Calculated properties

Compound, Space group, System, Method, Remark, Substitution energy E_sub [eV]
Ti3Si, Pm-3n, "Hf substituting for Ti, 1 in 24", DFT (r2SCAN), -, 0.40
chalcopyrite copper gallium sulfide, I-42d, "Ge substituting for Ga, 1 in 8", AM05, doubtful: it includes the strain energy of another functional's geometry, 1.80
Ti2CN, P3m1, "Mo substituting for Ti (site 1 of 6), 1 in 24", hybrid DFT (HSE06), doubtful, 2.83
Ta2Ru, P-3m1, "Au substituting for Ru, 1 in 12", BEEF-vdW, -, 1.86
TiLaPO, P4/nmm, "Zr substituting for La, 1 in 8", PET-OMat-S (machine-learned potential), -, 1.14
hexagonal lutetium trihydride, -, "Ba substituting for Lu, 1 in 6", vdW-DF-C09, doubtful: it includes the strain energy of another functional's geometry, 3.45
Cd8S4SeTe3, Pm, "P substituting for S (site 2 of 4), 1 in 8", DFT (PBEsol), -, 1.75
Sc7Si2Te2, Imm2, "Ga substituting for Si, 1 in 6", hybrid DFT (HSE06), -, 0.47